Simulation summary

Task: estimate the rev-vdW-DF2 result for the surface reaction Ta(CH$_{3}$)$_{3}$Cl$_{2}$(a) → Ta(CH$_{3}$)$_{2}$Cl$_{2}$(a) + CH$_{3}$(a) on Si-terminated TaSi$_{2}$(10$\bar{1}$2) with Ta preadsorbed at 17.7 atoms nm⁻² (A = 1.53 nm²) (remark: the layer has a lower arrangement that the search missed; the surface itself rearranges; the saddle is mainly another motion than the bond's breaking).
Answer: Ta-C bond length in the transition state (breaking bond) 3.50 Å, magnitude of the imaginary frequency at the transition state in the rigid-slab approximation 288 cm-1, net charge on the adsorbate at the saddle point (Bader partitioning) -1.81 e and zero-point vibrational energy correction to the forward reaction barrier -0.03 eV